r2SCAN+rVV10 gives C2H8AgClN2O4 (space group P21/c) a hole mass (along b) of 2.5 m_e, a hole mass (at 11° from c) of 3.8 m_e and a hole mass (at 11° from the normal to the bc plane) of 7.3 m_e.

r2SCAN+U predicts that AlNiY2O6 (space group P21/c) has a hole mass (along b) of 1.5 m_e, a hole mass (at 5° from the normal to the ab plane) of 6.7 m_e and a hole mass (at 5° from a) of 18 m_e.

r2SCAN+rVV10 predicts that Cs2Ag2ZrTe4 (space group C222) has a hole mass (along b) of 0.51 m_e, a hole mass (along c) of 1.0 m_e and a hole mass (along a) of 1.4 m_e.

r2SCAN gives LiYbC2N4 (space group Pbcn) a hole mass (along c) of 1.6 m_e, a hole mass (along b) of 1.9 m_e and a hole mass (along a) of 1.9 m_e.

r2SCAN gives Ca3C3Te (space group P-6m2) a hole mass (in the ab plane) of 0.53 m_e and a hole mass (along c) of 0.58 m_e.

r2SCAN+rVV10 gives Tl2LiPSe4 (space group I-4) a hole mass (in the ab plane) of 0.58 m_e and a hole mass (along c) of 0.73 m_e.

r2SCAN predicts that LaAcO2Te (space group I4mm) has a hole mass (in the ab plane) of 0.44 m_e and a hole mass (along c) of 2.6 m_e.

r2SCAN+U+rVV10 gives NbMoBr6Cl4 (space group P1) a hole mass (at 9° from [110]) of 4.4 m_e, a hole mass (at 11° from [1−10]) of 10 m_e and a hole mass (at 12° from the normal to the ab plane) of 12 m_e.